non-crystalline InGaZnO₄, O atom (bonded to 2 Ga and 1 Zn; 2.92 Å from the defect) at an O vacancy (charge +2; the missing O was bonded to 1 In, 1 Ga and 2 Zn; nearest metals Zn at 2.2 Å, Zn at 2.4 Å, Ga at 2.5 Å, In at 2.6 Å and Ga at 3.5 Å) / r2SCAN (remark: not checked against measurements; a learned potential made the glass; without the cell's charged background, about 0.2 eV higher per unit of positive charge; with the core hole its sign may differ) / initial-state O 1s core-level binding energy shift relative to the O average in the defect-free film 0.18 eV / O 1s binding energy shift in the initial-state approximation, relative to the same atom without the defect 0.16 eV